First-principles data

- amorphous In-Ga oxide (In:Ga = 2:1), O atom (bonded to 3 In and 1 Ga; 3.59 Å from the defect) at interstitial H (charge +1; as a hydroxyl; nearest metals In at 2.5 Å, In at 2.6 Å, In at 2.8 Å, Ga at 2.9 Å and In at 3.0 Å): r2SCAN meta-GGA (remark: such values missed their lab check; a learned potential made the glass; includes a lasting rearrangement of the glass) quadrupole coupling C_Q of ¹⁷O 1.55 MHz, field-gradient asymmetry η 0.67
- amorphous gallium zinc oxide with an atomic Ga:Zn ratio of 1:2, O atom (bonded to 1 Ga and 2 Zn; 3.85 Å from the defect) at an O vacancy (charge +2; the missing O was bonded to 1 Ga and 3 Zn; nearest metals Zn at 2.3 Å, Zn at 2.8 Å, Zn at 3.3 Å, Zn at 3.3 Å and Zn at 3.6 Å): HSE06 on r2SCAN geometries (remark: such values missed their lab check; a learned potential made the glass; includes a lasting rearrangement of the glass) quadrupole coupling C_Q of ¹⁷O 5.49 MHz
- amorphous 2:3:1 indium-gallium-zinc oxide, O atom (bonded to 3 In and 1 Ga; 3.54 Å from the defect) at an O vacancy (charge +2; the missing O was bonded to 2 Ga and 1 Zn; nearest metals Zn at 2.2 Å, In at 2.5 Å, Ga at 2.7 Å, Ga at 3.0 Å and Zn at 3.2 Å): r2SCAN meta-GGA (remark: such values missed their lab check; a learned potential made the glass; the sign means little, as η is near 1) quadrupole coupling C_Q of ¹⁷O 2.94 MHz, field-gradient asymmetry η 0.98
- amorphous 5:1:3 indium-gallium-zinc oxide, O atom (bonded to 1 In and 3 Zn; 3.88 Å from the defect) at interstitial H (charge -1; as a hydroxyl; nearest metals In at 2.5 Å, In at 2.5 Å, Zn at 2.5 Å, In at 2.6 Å and In at 2.7 Å): HSE06 on r2SCAN geometries (remark: such values missed their lab check; a learned potential made the glass; it may ionize in a larger cell; metals trap two of the electrons, and in HSE06 such forms are almost never as stable as charge +1; includes a lasting rearrangement of the glass) quadrupole coupling C_Q of ¹⁷O 4.31 MHz
- amorphous indium gallium oxide with an atomic In:Ga ratio of 1:1, O atom (bonded to 2 In and 2 Ga; 3.62 Å from the defect) at interstitial H (charge +1; as a hydroxyl; nearest metals In at 2.5 Å, Ga at 2.5 Å, Ga at 2.7 Å, Ga at 3.1 Å and Ga at 3.1 Å): r2SCAN meta-GGA (remark: such values missed their lab check; a learned potential made the glass; includes a lasting rearrangement of the glass) quadrupole coupling C_Q of ¹⁷O -2.06 MHz, field-gradient asymmetry η 0.64
- amorphous In-Ga oxide (In:Ga = 1:2), O atom (bonded to 3 Ga at 1.81 to 2.04 Å), defect-free, quenched sample 5: HSE06 on r2SCAN geometries (remark: such values missed their lab check; a learned potential made the glass) quadrupole coupling C_Q of ¹⁷O 5.74 MHz
- amorphous 1:1:2 indium-gallium-zinc oxide, O atom (bonded to 2 In and 2 Zn at 2.01 to 2.28 Å), defect-free, melt-quenched sample 8: r2SCAN meta-GGA (remark: such values missed their lab check; a learned potential made the glass) quadrupole coupling C_Q of ¹⁷O -4.42 MHz, field-gradient asymmetry η 0.61
- amorphous gallium zinc oxide with an atomic Ga:Zn ratio of 1:1, O atom (neighbours Ga at 1.84 Å (which has 4 O), Ga at 1.93 Å (5 O), Zn at 2.02 Å (4 O); 2.47 Å from the defect) at an O vacancy with one H 2.4 Å away (charge -1; as H on metal; the missing O was bonded to 1 Ga and 2 Zn; the metals nearest to the vacant site are Ga at 1.4 Å, Zn at 1.6 Å, Zn at 1.7 Å, Ga at 3.3 Å and Ga at 3.4 Å): r2SCAN meta-GGA (remark: such values missed their lab check; a learned potential made the glass; metals trap two of the electrons) quadrupole coupling C_Q of ¹⁷O -4.73 MHz, field-gradient asymmetry η 0.69
- amorphous 3:2:1 indium-gallium-zinc oxide, O atom (bonded to 4 In; 2.39 Å from the defect) at an O vacancy (charge +2; the missing O was bonded to 3 In; nearest metals In at 2.0 Å, In at 2.3 Å, In at 2.4 Å, Ga at 3.1 Å and Ga at 3.4 Å): r2SCAN meta-GGA (remark: such values missed their lab check; a learned potential made the glass) quadrupole coupling C_Q of ¹⁷O 3.92 MHz, field-gradient asymmetry η 0.57
- amorphous gallium zinc oxide with an atomic Ga:Zn ratio of 2:1, O atom (bonded to 3 Ga at 1.80 to 2.00 Å), defect-free, melt-quenched sample 5: r2SCAN meta-GGA (remark: such values missed their lab check; a learned potential made the glass) quadrupole coupling C_Q of ¹⁷O 5.08 MHz, field-gradient asymmetry η 0.59
- amorphous 3:1:1 indium-gallium-zinc oxide, O atom (bonded to 2 In and 1 Ga; to 1 In, 1 Ga and 1 Zn without the defect; 2.50 Å from the defect) at an O vacancy holding two H (charge 0; as two H on metals; the missing O was bonded to 4 In; nearest metals In at 2.1 Å, In at 2.2 Å, In at 2.4 Å, In at 2.6 Å and In at 3.8 Å): LAK on r2SCAN geometries (remark: such values missed their lab check; a learned potential made the glass; the structure isn't a minimum in HSE06) quadrupole coupling C_Q of ¹⁷O 5.82 MHz
- amorphous In-Zn oxide (In:Zn = 5:1), O atom (bonded to 3 In and 1 Zn; 3.92 Å from the defect) at an O vacancy (charge +2; the missing O was bonded to 3 In; nearest metals In at 2.3 Å, In at 2.5 Å, In at 3.2 Å, In at 3.6 Å and In at 3.7 Å): LAK on r2SCAN geometries (remark: such values missed their lab check; a learned potential made the glass; includes a lasting rearrangement of the glass) quadrupole coupling C_Q of ¹⁷O 2.63 MHz
- amorphous indium zinc oxide with an atomic In:Zn ratio of 1:5, O atom (bonded to 2 In and 3 Zn; to 2 In and 1 Zn without the defect; 3.03 Å from the defect) at an O vacancy holding one H (charge +1; as H on metal; the missing O was bonded to 1 In and 3 Zn; nearest metals Zn at 2.1 Å, Zn at 2.2 Å, Zn at 2.4 Å, In at 2.4 Å and Zn at 3.1 Å): r2SCAN meta-GGA (remark: such values missed their lab check; a learned potential made the glass) quadrupole coupling C_Q of ¹⁷O 3.87 MHz, field-gradient asymmetry η 0.46
- amorphous 4:1:1 indium-gallium-zinc oxide, O atom (bonded to 4 In at 2.12 to 2.26 Å), defect-free, melt-quenched sample 5: r2SCAN meta-GGA (remark: such values missed their lab check; a learned potential made the glass) quadrupole coupling C_Q of ¹⁷O 2.34 MHz, field-gradient asymmetry η 0.86
- amorphous Ga2O3, O atom (bonded to 4 Ga; to 3 Ga without the defect; 2.64 Å from the defect) at an O vacancy (charge +2; the missing O was bonded to 3 Ga; nearest metals Ga at 1.9 Å, Ga at 1.9 Å, Ga at 2.0 Å, Ga at 3.1 Å and Ga at 3.2 Å): r2SCAN meta-GGA (remark: such values missed their lab check; a learned potential made the glass) quadrupole coupling C_Q of ¹⁷O 4.80 MHz, field-gradient asymmetry η 0.18
- amorphous indium zinc oxide with an atomic In:Zn ratio of 1:2, O atom (bonded to 2 In and 2 Zn; 3.30 Å from the defect) at an O vacancy (charge 0; the missing O was bonded to 2 In and 2 Zn; nearest metals In at 1.5 Å, Zn at 1.9 Å, Zn at 2.4 Å, In at 2.5 Å and Zn at 2.9 Å): r2SCAN meta-GGA (remark: such values missed their lab check; a learned potential made the glass; includes a lasting rearrangement of the glass) quadrupole coupling C_Q of ¹⁷O 1.94 MHz, field-gradient asymmetry η 0.47
- amorphous indium zinc oxide with an atomic In:Zn ratio of 1:3, O atom (neighbours Zn at 1.91 Å (which has 4 O), Zn at 2.02 Å (5 O), In at 2.07 Å (3 O); 3.0 Å from the defect) at an O vacancy holding one H (charge -1; as H on metal; the missing O was bonded to 3 In and 1 Zn; nearest metals Zn at 1.8 Å, In at 1.9 Å, Zn at 2.0 Å, In at 2.8 Å and In at 3.7 Å): r2SCAN meta-GGA (remark: such values missed their lab check; a learned potential made the glass; it may ionize in a larger cell; metals trap two of the electrons, and in HSE06 such forms are almost never as stable as charge +1; includes a lasting rearrangement of the glass) quadrupole coupling C_Q of ¹⁷O 5.52 MHz, field-gradient asymmetry η 0.30
- amorphous InGaZnO4, O atom (bonded to 4 In; 3.67 Å from the defect) at an O vacancy with one H 4.1 Å away (charge -1; as H on metal; the missing O was bonded to 2 Ga and 1 Zn; the metals nearest to the vacant site are In at 2.0 Å, In at 2.1 Å, In at 2.4 Å, Ga at 2.8 Å and Ga at 3.5 Å): HSE06 on r2SCAN geometries (remark: such values missed their lab check; a learned potential made the glass; it may ionize in a larger cell; metals trap two of the electrons, and in HSE06 such forms are almost never as stable as charge +1) quadrupole coupling C_Q of ¹⁷O -1.19 MHz
- amorphous 1:4:1 indium-gallium-zinc oxide, O atom (bonded to 2 In and 2 Ga; to 1 In and 2 Ga without the defect; 3.30 Å from the defect) at an O vacancy (charge 0; the missing O was bonded to 1 In and 2 Ga; nearest metals Ga at 1.8 Å, In at 1.8 Å, Ga at 2.6 Å, Ga at 3.3 Å and Ga at 3.3 Å): r2SCAN meta-GGA (remark: such values missed their lab check; a learned potential made the glass) quadrupole coupling C_Q of ¹⁷O 2.95 MHz, field-gradient asymmetry η 0.39
- amorphous gallium zinc oxide with an atomic Ga:Zn ratio of 1:5, O atom (bonded to 2 Ga and 1 Zn; 2.88 Å from the defect) at an O vacancy holding one H (charge +1; as H on metal; the missing O was bonded to 2 Ga and 1 Zn; nearest metals Ga at 1.9 Å, Ga at 2.0 Å, Zn at 2.6 Å, Zn at 3.0 Å and Zn at 3.4 Å): HSE06 on r2SCAN geometries (remark: such values missed their lab check; a learned potential made the glass) quadrupole coupling C_Q of ¹⁷O -4.24 MHz
- amorphous In-Ga-Zn oxide (In:Ga:Zn = 2:1:3), O atom (bonded to 2 In and 2 Zn at 1.95 to 2.24 Å), defect-free, quenched sample 3: r2SCAN meta-GGA (remark: such values missed their lab check; a learned potential made the glass) quadrupole coupling C_Q of ¹⁷O 2.21 MHz, field-gradient asymmetry η 0.45
- amorphous In-Ga-Zn oxide (In:Ga:Zn = 5:1:6), O atom (bonded to 1 In and 3 Zn; 3.78 Å from the defect) at an O vacancy holding one H (charge +1; as H on metal; the missing O was bonded to 2 In and 2 Zn; nearest metals Zn at 1.7 Å, In at 2.0 Å, In at 2.6 Å, Zn at 2.8 Å and Zn at 3.0 Å): r2SCAN meta-GGA (remark: such values missed their lab check; a learned potential made the glass) quadrupole coupling C_Q of ¹⁷O -1.46 MHz, field-gradient asymmetry η 0.39
- In2O3 (amorphous), O atom (bonded to 3 In; to 4 In without the defect; 3.58 Å from the defect) at an O vacancy with one H 3.8 Å away (charge -1; as H on metal; the missing O was bonded to 3 In; the metals nearest to the vacant site are In at 1.8 Å, In at 1.9 Å, In at 2.2 Å, In at 3.5 Å and In at 3.5 Å): r2SCAN meta-GGA (remark: such values missed their lab check; a learned potential made the glass; it may ionize in a larger cell; metals trap two of the electrons, and in HSE06 such forms are almost never as stable as charge +1) quadrupole coupling C_Q of ¹⁷O 3.56 MHz, field-gradient asymmetry η 0.27
- amorphous In-Ga-Zn oxide (In:Ga:Zn = 2:1:2), O atom (bonded to 2 In and 2 Ga; 3.86 Å from the defect) at interstitial H (charge +1; as a hydroxyl; nearest metals Ga at 2.4 Å, Zn at 2.4 Å, Ga at 2.9 Å, Zn at 3.0 Å and In at 3.3 Å): r2SCAN meta-GGA (remark: such values missed their lab check; a learned potential made the glass) quadrupole coupling C_Q of ¹⁷O 1.85 MHz, field-gradient asymmetry η 0.29
- amorphous indium zinc oxide with an atomic In:Zn ratio of 1:1, O atom (bonded to 2 In and 1 Zn at 1.95 to 2.15 Å), defect-free, melt-quenched sample 5: HSE06 on r2SCAN geometries (remark: such values missed their lab check; a learned potential made the glass) quadrupole coupling C_Q of ¹⁷O 3.14 MHz
- amorphous indium zinc oxide with an atomic In:Zn ratio of 2:1, O atom (bonded to 3 In; 2.95 Å from the defect) at an O vacancy with one H 2.8 Å away (charge -1; as H on metal; the missing O was bonded to 3 In; the metals nearest to the vacant site are In at 1.4 Å, Zn at 2.0 Å, Zn at 2.4 Å, In at 2.5 Å and Zn at 3.2 Å): r2SCAN meta-GGA (remark: such values missed their lab check; a learned potential made the glass; the structure isn't a minimum in HSE06; it may ionize in a larger cell; metals trap two of the electrons, and in HSE06 such forms are almost never as stable as charge +1) quadrupole coupling C_Q of ¹⁷O 4.89 MHz, field-gradient asymmetry η 0.58
- amorphous indium gallium oxide with an atomic In:Ga ratio of 3:1, O atom (bonded to 4 In at 2.14 to 2.27 Å), defect-free, melt-quenched sample 6: r2SCAN meta-GGA (remark: such values missed their lab check; a learned potential made the glass) quadrupole coupling C_Q of ¹⁷O -1.97 MHz, field-gradient asymmetry η 0.88
- amorphous gallium zinc oxide with an atomic Ga:Zn ratio of 5:1, O atom (bonded to 3 Ga at 1.82 to 1.97 Å), defect-free, melt-quenched sample 7: HSE06 on r2SCAN geometries (remark: such values missed their lab check; a learned potential made the glass) quadrupole coupling C_Q of ¹⁷O 5.94 MHz
- amorphous 1:2:1 indium-gallium-zinc oxide, O atom (bonded to 2 Ga and 1 Zn; 3.30 Å from the defect) at an O vacancy (charge +2; the missing O was bonded to 1 In, 1 Ga and 1 Zn; nearest metals Zn at 2.4 Å, Ga at 2.8 Å, In at 2.9 Å, Ga at 3.1 Å and Ga at 3.2 Å): LAK on r2SCAN geometries (remark: such values missed their lab check; a learned potential made the glass) quadrupole coupling C_Q of ¹⁷O 3.96 MHz
- amorphous 10:1:1 indium-gallium-zinc oxide, O atom (bonded to 3 In; 3.18 Å from the defect) at an O vacancy with one H 3.6 Å away (charge -1; as H on metal; the missing O was bonded to 3 In and 1 Zn; the metals nearest to the vacant site are In at 1.7 Å, In at 2.0 Å, In at 2.3 Å, In at 3.5 Å and In at 3.9 Å): LAK on r2SCAN geometries (remark: such values missed their lab check; a learned potential made the glass; it may ionize in a larger cell; metals trap two of the electrons, and in HSE06 such forms are almost never as stable as charge +1) quadrupole coupling C_Q of ¹⁷O 4.73 MHz
- amorphous 1:1:4 indium-gallium-zinc oxide, O atom (bonded to 4 Zn at 1.95 to 2.02 Å), defect-free, melt-quenched sample 5: r2SCAN meta-GGA (remark: such values missed their lab check; a learned potential made the glass; the sign means little, as η is near 1) quadrupole coupling C_Q of ¹⁷O 1.71 MHz, field-gradient asymmetry η 0.91
- amorphous indium gallium oxide with an atomic In:Ga ratio of 1:5, O atom (bonded to 2 In and 1 Ga; to 1 In and 2 Ga without the defect; 3.84 Å from the defect) at interstitial H (charge -1; as H on metal; nearest metals In at 1.7 Å, Ga at 2.3 Å, Ga at 2.7 Å, Ga at 2.9 Å and Ga at 3.0 Å): LAK on r2SCAN geometries (remark: such values missed their lab check; a learned potential made the glass; usually not the lowest form at this charge; includes a lasting rearrangement of the glass) quadrupole coupling C_Q of ¹⁷O 3.80 MHz